{"compound": "Cu_Ni substitutional defect in amorphous Ni60Nb40", "system": "mean value over the sites sampled", "method": "r2SCAN", "remark": "not checked against measurements; a learned potential made the glass; only 2 sites gave a value", "substitution energy relative to bulk Cu and bulk Ni [eV]": 0.55}
{"compound": "Pd on Ta's site in amorphous Ta50Si20N30", "system": "mean over sites", "method": "r2SCAN", "remark": "not checked against measurements; a learned potential made the glass", "substitution energy relative to bulk Pd and bulk Ta [eV]": 1.09}
{"compound": "Ni in place of one Rh atom 1.8 Å below the Rh(100) surface", "method": "BEEF-vdW on rescaled rev-vdW-DF2 geometries", "remark": "the same calculation in rev-vdW-DF2 missed its lab check on pure metals", "energy of substituting an atom from ferromagnetic solid nickel for rhodium, with the removed atom going to solid rhodium [eV]": 0.16, "energy change on moving the impurity to this site from an equivalent site 3.7 Å below the surface [eV]": -0.08}
{"compound": "C in place of one Si atom 3.0 Å below the Si-terminated NiSi2(111) surface", "system": "C relaxes off the site", "method": "rev-vdW-DF2", "remark": "this method missed its lab check on pure metals; a whole plane shifted sideways, so it may depend on the slab's size", "formation energy of substitutional C at the Si site with respect to CH4(g) − 2 H2(g) and Si(s) [eV]": 4.76}
{"compound": "Ag substituting for one Ru atom 2.3 Å beneath the stepped Ru(10-15) surface", "method": "rev-vdW-DF2", "remark": "this method missed its lab check on pure metals", "formation energy of substitutional Ag on the Ru site (referenced to the elemental solids) [eV]": 1.84, "energy change on moving the impurity to this site from an equivalent site 3.9 Å below the surface [eV]": 0.16}
{"compound": "Cu in place of one Co atom in the top plane of the ferromagnetic Co(0001) surface", "method": "RPBE on rescaled rev-vdW-DF2 geometries", "remark": "the same calculation in rev-vdW-DF2 missed its lab check on pure metals", "Cu-on-Co substitutional formation energy E_form with chemical potentials from the elemental solids (Co ferromagnetic) [eV]": 0.11, "energy change on moving the impurity to this site from an equivalent site 4.0 Å below the surface [eV]": -0.34}
{"compound": "copper incorporated at one Al lattice site 1.1 Å beneath the Al3Ta(110) surface (Al-terminated)", "method": "rev-vdW-DF2", "remark": "this method missed its lab check on pure metals", "formation energy of substitutional Cu on the Al site (referenced to the elemental solids) [eV]": 0.76, "energy change on moving the impurity to this site from an equivalent site 4.0 Å below the surface [eV]": 0.12}
{"compound": "Cu in place of one Si atom 5.6 Å below the Si-terminated ZrSi2(021) surface", "system": "axes c < a < b", "method": "r2SCAN+rVV10 on rescaled rev-vdW-DF2 geometries", "remark": "the same calculation in rev-vdW-DF2 missed its lab check on pure metals; run without spin, though it may be magnetic", "formation energy of substitutional Cu on the Si site (referenced to the elemental solids) [eV]": 0.93}
{"compound": "(111) face of copper with one bromine atom incorporated substitutionally in its first atomic layer", "system": "Br shifts off the site during geometry optimization", "method": "RPBE on rescaled rev-vdW-DF2 geometries", "remark": "the same calculation in rev-vdW-DF2 missed its lab check on pure metals", "ΔE for host + HBr(g) → host with Br replacing one Cu + ½ H2(g) + Cu(s) [eV]": -0.48, "energy change on moving the impurity to this site from an equivalent site 4.1 Å below the surface [eV]": -3.15}
{"compound": "single Ta-for-Co substitution 4.3 Å under the mixed Co–Si termination of CoSi(100)", "method": "rev-vdW-DF2", "remark": "this method missed its lab check on pure metals; the clean slab may be magnetic", "Ta-on-Co substitutional formation energy E_form with chemical potentials from the elemental solids (Co ferromagnetic) [eV]": 2.62}
{"compound": "germanium incorporated at one Si lattice site 3.2 Å beneath the Mo3Si(110) surface (Si-terminated)", "method": "rev-vdW-DF2", "remark": "this method missed its lab check on pure metals", "formation energy of substitutional Ge on the Si site (referenced to the elemental solids) [eV]": 0.64}
{"compound": "O in place of one Pt atom 4.6 Å below the Pt(111) surface", "system": "O relaxes off the site", "method": "BEEF-vdW on rescaled rev-vdW-DF2 geometries", "remark": "the same calculation in rev-vdW-DF2 missed its lab check on pure metals", "substitutional formation energy E_f (μ_O from gaseous H2O minus H2, μ_Pt from bulk solid Pt) [eV]": 3.45}
{"compound": "tantalum incorporated at one Si lattice site 1.9 Å beneath the PtSi(011) surface (Si-terminated)", "system": "crystal axes b, a, c in order of increasing length", "method": "r2SCAN+rVV10 on rescaled rev-vdW-DF2 geometries", "remark": "the same calculation in rev-vdW-DF2 missed its lab check on pure metals", "formation energy of substitutional Ta on the Si site (referenced to the elemental solids) [eV]": 1.76, "energy change on moving the impurity to this site from an equivalent site 5.1 Å below the surface [eV]": -0.18}
{"compound": "single Sb-for-Ni substitution 0.3 Å under the mixed Ni–Si termination of NiSi(111)", "system": "shortest axis b, longest axis c, antimony relaxes out of the lattice site", "method": "rev-vdW-DF2", "remark": "this method missed its lab check on pure metals", "formation energy of substitutional Sb on the Ni site relative to SbH3(g) − 3/2 H2(g) and ferromagnetic Ni(s) [eV]": -0.94}
{"compound": "ferromagnetic Ni(100) slab with one Ti-for-Ni substitution 3.4 Å below the surface", "method": "r2SCAN+rVV10 on rescaled rev-vdW-DF2 geometries", "remark": "the same calculation in rev-vdW-DF2 missed its lab check on pure metals", "Ti-on-Ni substitutional formation energy E_form with chemical potentials from the elemental solids (Ni ferromagnetic) [eV]": -1.18, "energy change on moving the impurity to this site from an equivalent site 5.2 Å below the surface [eV]": 0.08}
{"compound": "nitrogen substituting for a single rhodium atom 0.8 Å beneath the silicon-terminated (011) surface of RhSi in the MnP structure", "system": "shortest axis b, longest axis c, nitrogen relaxes out of the lattice site", "method": "r2SCAN+rVV10 on rescaled rev-vdW-DF2 geometries", "remark": "the same calculation in rev-vdW-DF2 missed its lab check on pure metals", "N-on-Rh defect formation energy E_f (chemical potentials: gas-phase NH3 − 3/2 H2 for N, elemental solid for Rh) [eV]": 3.26, "energy change on moving the impurity to this site from an equivalent site 3.3 Å below the surface [eV]": -0.32}
{"compound": "As_Mo in Mo(111) (site depth 0.7 Å)", "method": "RPBE on rescaled rev-vdW-DF2 geometries", "remark": "the same calculation in rev-vdW-DF2 missed its lab check on pure metals", "As-on-Mo defect formation energy E_f (chemical potentials: gas-phase AsH3 − 3/2 H2 for As, elemental solid for Mo) [eV]": -1.34, "energy change on moving the impurity to this site from an equivalent site 5.2 Å below the surface [eV]": -1.73}
{"compound": "Ti in place of one Ir atom 0.7 Å below the stepped Ir(211) surface", "method": "BEEF-vdW on rescaled rev-vdW-DF2 geometries", "remark": "the same calculation in rev-vdW-DF2 missed its lab check on pure metals", "formation energy of substitutional Ti on the Ir site (referenced to the elemental solids) [eV]": -2.56, "energy change on moving the impurity to this site from an equivalent site 4.6 Å below the surface [eV]": -0.13}
{"compound": "Cu substituted for one Ta atom 3.7 Å beneath the N-terminated (10-11) surface of ε-TaN", "method": "BEEF-vdW on rescaled rev-vdW-DF2 geometries", "remark": "the same calculation in rev-vdW-DF2 missed its lab check on pure metals", "formation energy of substitutional Cu on the Ta site (referenced to the elemental solids) [eV]": 4.17}
{"compound": "Al in place of one Ti atom in the top plane of the Ti(0001) surface", "method": "RPBE on rescaled rev-vdW-DF2 geometries", "remark": "the same calculation in rev-vdW-DF2 missed its lab check on pure metals; magnetic, but relaxed without spin", "formation energy of substitutional Al on the Ti site (referenced to the elemental solids) [eV]": -1.28, "energy change on moving the impurity to this site from an equivalent site 4.5 Å below the surface [eV]": -0.32}
{"compound": "Sn in place of one Si atom 4.4 Å below the Si-terminated C54-TiSi2(111) surface", "system": "axes a < b < c", "method": "BEEF-vdW on rescaled rev-vdW-DF2 geometries", "remark": "the same calculation in rev-vdW-DF2 missed its lab check on pure metals; the clean surface is partly reconstructed", "substitution energy E_sub (Sn from solid α-Sn, Si to solid Si) [eV]": 1.52}
{"compound": "Zn in place of one Ru atom 1.3 Å below the Al-terminated RuAl(100) surface", "method": "rev-vdW-DF2", "remark": "this method missed its lab check on pure metals", "formation energy of substitutional Zn on the Ru site (referenced to the elemental solids) [eV]": 1.16, "energy change on moving the impurity to this site from an equivalent site 4.3 Å below the surface [eV]": 0.77}
{"compound": "Ta in place of one Co atom 0.7 Å below the Si-terminated CoSi2(111) surface", "method": "rev-vdW-DF2", "remark": "this method missed its lab check on pure metals; the thin clean slab is slightly more stable with its upper planes slid", "Ta-on-Co substitutional formation energy E_form with chemical potentials from the elemental solids (Co ferromagnetic) [eV]": 1.62, "energy change on moving the impurity to this site from an equivalent site 3.8 Å below the surface [eV]": -0.78}
{"compound": "single Cu-for-Al substitution 4.4 Å under the mixed Al–Ir termination of IrAl(110)", "method": "RPBE on rescaled rev-vdW-DF2 geometries", "remark": "the same calculation in rev-vdW-DF2 missed its lab check on pure metals", "formation energy of substitutional Cu on the Al site (referenced to the elemental solids) [eV]": 2.01}